First-principles data

- Ba2LaTaO6 (C2/m): MN12-SX calculated electronic band gap 5.2 eV
- tetragonal FeRhNi₂ (No. 123): DFT-r2SCAN compression modulus 218 GPa